First-principles data

hexagonal gallium mononitride by DFT-r2SCAN → conduction-band density-of-states effective mass 0.19 m₀, conduction-band effective DOS at 300 K 2e+18 cm^-3, ΔE to next CB 2.39 eV, hole effective mass mp* 1.5 m₀, DOS effective mass m*_DOS (holes) 2.4 m₀, effective density of states in the valence band at 300 K 9.6e+19 cm^-3; vs experiment: hole mass = 0.6 m_e (300 K)
ordered Cs1.5Rb0.5MgPb (space group Pm, No. 6) by DFT-r2SCAN → conduction-band density-of-states effective mass 0.15 m₀, conduction-band effective DOS at 300 K 1.5e+18 cm^-3, ΔE to next CB 0.17 eV, hole effective mass mp* 2.5 m₀, DOS effective mass m*_DOS (holes) 6.4 m₀, effective density of states in the valence band at 300 K 4e+20 cm^-3
Sb4 Sn1 Te7 (space group P-3m1, No. 164) by r2SCAN+rVV10 → conduction-band density-of-states effective mass 0.67 m₀, conduction-band effective DOS at 300 K 1.4e+19 cm^-3, ΔE to next CB 0.01 eV, hole effective mass mp* 0.11 m₀, DOS effective mass m*_DOS (holes) 0.10 m₀, effective density of states in the valence band at 300 K 8.5e+17 cm^-3
Br4 Ca1 Li1 Rb1 (space group P21/m, No. 11) by r2SCAN+rVV10 → conduction-band density-of-states effective mass 0.40 m₀, conduction-band effective DOS at 300 K 6.4e+18 cm^-3, ΔE to next CB 0.70 eV, hole effective mass mp* 1.6 m₀, DOS effective mass m*_DOS (holes) 2.9 m₀, effective density of states in the valence band at 300 K 1.2e+20 cm^-3
As4 Ba3 (space group Fdd2, No. 43) by r2SCAN+rVV10 → conduction-band density-of-states effective mass 0.83 m₀, conduction-band effective DOS at 300 K 1.9e+19 cm^-3, ΔE to next CB 0.04 eV, hole effective mass mp* 1.0 m₀, DOS effective mass m*_DOS (holes) 0.98 m₀, effective density of states in the valence band at 300 K 2.5e+19 cm^-3
Sr2Ti3O8 (space group C2/m) by DFT-r2SCAN → conduction-band density-of-states effective mass 4.8 m₀, conduction-band effective DOS at 300 K 2.7e+20 cm^-3, ΔE to next CB 0.05 eV, hole effective mass mp* 2.7 m₀, DOS effective mass m*_DOS (holes) 5.9 m₀, effective density of states in the valence band at 300 K 3.6e+20 cm^-3
As1 Ba2 In1 O1 (space group P21/m, No. 11) by r2SCAN+rVV10 → conduction-band density-of-states effective mass 0.48 m₀, conduction-band effective DOS at 300 K 8.2e+18 cm^-3, ΔE to next CB 0.30 eV, hole effective mass mp* 1.6 m₀, DOS effective mass m*_DOS (holes) 3.2 m₀, effective density of states in the valence band at 300 K 1.4e+20 cm^-3
Cd5OS4 (space group I-4m2) by DFT-r2SCAN → conduction-band density-of-states effective mass 0.15 m₀, conduction-band effective DOS at 300 K 1.4e+18 cm^-3, ΔE to next CB 1.94 eV, hole effective mass mp* 1.6 m₀, DOS effective mass m*_DOS (holes) 4.2 m₀, effective density of states in the valence band at 300 K 2.2e+20 cm^-3